DFT results

compound & symmetry & functional & result \\
\hline
Y$_{4}$N$_{2}$SeS$_{2}$ & C2/m & r²SCAN shifted to the HSE06 gap & calculated onset above band gap 1.03 eV; onset of direct absorption at 10 per μm 3.54 eV; direct absorption at 589 nm 0.00 per μm; efficiency of an ideal solar cell 0.5 μm thick by direct absorption 4.3 % \\
TlTaWO$_{6}$ & Ima2 & r2SCAN & mean electron effective mass 2.20 electron masses \\
ScGeF$_{7}$ & P2$_{1}$/m & r2SCAN & electron density of states mass 3.4 m_e; effective density of conduction states at 300 K 1.5e+20 per cm³; distance to the next conduction band 0.23 eV; hole mass 5.8 m_e; hole density of states mass 5.8 m_e; effective density of valence states at 300 K 3.5e+20 per cm³ \\
BaRuZnGa$_{2}$ & P4/mmm & r2SCAN & mean Bader basin volume (Ba) 27.2 Å³; mean Bader basin volume (Ru) 22.7 Å³; mean Bader basin volume (Zn) 20.4 Å³; mean Bader basin volume (Ga) 22.0 Å³ \\
RhGeS & P21 & r2SCAN & formation energy -0.6 eV per atom \\
U$_{5}$Ge$_{4}$ & P6$_{3}$/mcm & r2SCAN & net magnetic moment 1.7 μB per atom \\
Sr$_{2}$Cu$_{2}$ZnO$_{2}$Se$_{2}$ & I4/mmm & r2SCAN & bulk over shear modulus 2.11; longitudinal sound speed 4.65 km/s; transverse sound speed 2.51 km/s; mean sound speed 2.80 km/s; Debye temperature 325 K; minimum lattice thermal conductivity 0.82 W/(m K) \\
TiPtCu$_{2}$ & P2$_{1}$/m & r2SCAN & mean interband ε2 from 800 to 2500 nm 30 \\